Computed values

Sc₃Ni₂Ga (P4/mmm, #123), (110) facet, t_film = 6.7 Å
functional: r²SCAN
surface energy γ: 1.40 J/m^2

Ag₄Hg₂Sn₂Se₃S₅ (P1, #1)
functional: PBEsol
volume: 25.1 Å3/atom

ordered Sn₀.₃₇₅Ge₀.₂₅Si₀.₃₇₅ (P3m1, #156), Si_{Ge}× defect (next to 4 Si), supercell of 32 atoms
functional: PBEsol
electronic density of states near the Fermi level (within about 0.4 eV): 0.183 states/eV per atom

TiSiO₄ (titanium orthosilicate) (P4̄2₁m, #113), (001) facet, t_film = 5.7 Å
functional: revTPSS
EA: 4.74 eV

Zr₃Co₂PdAl₃ (P6̄2m, #189), (101̄0) facet, t_film = 12.0 Å
functional: PBEsol
calculated bandgap: 0.00 eV

Ni₃Sb₂As₂ (P2₁/c, #14), (010) facet, t_film = 9.5 Å
functional: HSE06
electronic density of states near the Fermi level (within about 0.2 eV): 0.383 states/eV per atom

Fr₂Pd₃Te₄ (Fmmm, #69), (110) facet, t_film = 6.0 Å
functional: r²SCAN
surface energy γ: 0.50 J/m^2

Zr₄N₃ (P1̄, #2)
functional: r²SCAN
electronic density of states near the Fermi level (within about 0.4 eV): 0.366 states/eV per atom

Ca₃VN₃ (Cmcm, #63), (001) facet, t_film = 10.0 Å
functional: LDA
EA: 1.88 eV

LaPtGe₃ (I4mm, #107)
functional: SevenNet-l3i5 (machine-learned potential)
K_0: 95 GPa

ordered PtSe₁.₆Te₀.₄ (P3̄m1, #164), Ptᵢ× defect, 45-site supercell, all Δμ = 0 relative to the elemental phases
functional: PET-OMat-S (machine-learned potential)
remark: doubtful: it includes the strain energy of another functional's geometry
formation enthalpy: 1.39 eV

Li₂MnBr₅ (Cm, #8), Ti_{Mn} defect, on 1 of 4 sublattice sites
functional: HSE06
remark: doubtful: it includes the strain energy of another functional's geometry
ΔE_sub: -2.29 eV

BeHgS2 (Pmn21), (100) surface, 5.5 Å film
functional: r²SCAN
ionisation energy: 6.37 eV

Pr₃Tl (Pm3̄m, #221)
functional: r²SCAN
electronic density of states near the Fermi level (within about 0.4 eV): 1.768 states/eV per atom
spin polarisation in the vicinity of the Fermi level: 67.40 %
highest spin magnetic moment among all atomic sites: 2.618 μ_B

Pt₅NiGeSi₂ (C2, #5)
functional: HSE06
electronic density of states near the Fermi level (within about 0.4 eV): 0.252 states/eV per atom

SrMg₂InGe (I4mm, #107), Mg_{In}× defect, supercell of 25 atoms
functional: optB88-vdW
electronic density of states near the Fermi level (within about 0.4 eV): 0.283 states/eV per atom

monoclinic double perovskite Sr₂ScNbO₆, (010) facet, t_film = 5.7 Å
functional: SevenNet-0 (machine-learned potential)
surface energy γ: 0.89 J/m^2

Zr2Br5Cl (Amm2), Ti substituting for Zr, 1 in 8
functional: r2SCAN+rVV10
calculated max. energy gap near E_F: 1.072 eV
calculated HOMO-LUMO energy gap ΔE_HL: 0.000 eV

Nb2Ni2GeSi (Pmc21), (010) surface, 14.2 Å film
functional: OFR2
remark: doubtful: it includes the strain energy of another functional's geometry
surface energy γ: 2.46 J/m^2

Ni3Ge2 (R-3m)
functional: SevenNet-l3i5 (machine-learned potential)
modulus of rigidity (Hill average): 52.30 GPa
modulus of elasticity (Hill average): 139.7 GPa
elastic tensor component C11: 216.7 GPa
elastic tensor component C12: 120.5 GPa
elastic tensor component C13: 92.78 GPa
elastic tensor component C33: 226.5 GPa

MoZn₃ (Pm3̄m, #221), Mo_{Zn}× defect, supercell of 32 atoms
functional: HSE06
electronic density of states near the Fermi level (within about 0.4 eV): 0.182 states/eV per atom

BaNiCu2 (R3m), (11-20) surface, 10.4 Å film
functional: HSE06
remark: doubtful: it includes the strain energy of another functional's geometry
surface energy γ: 0.75 J/m^2

HfSnO4 (P-421m), Ga substituting for Sn, 1 in 4
functional: AM05
remark: doubtful
net spin magnetisation per cell: 0.001 μ_B
highest spin magnetic moment among all atomic sites: 0.000 μ_B

KHSe₃ (P1̄, #2), (001) facet, t_film = 18.9 Å
functional: HSEsol
EA: 3.75 eV